LiSr4B3N6 [Im-3m, #229] by DFT-PBE => E_f -1.1 eV/atom
PbSiF6 [R-3m, #166] by DFT (r2SCAN) => E_f -3.2 eV/atom
CsTlSn2Se6 [P-31m, #162] by HSEsol => E_f -0.6 eV/atom
AgBiSeBr2 [Cmc21, #36] by HSE06+D3 => E_f -0.5 eV/atom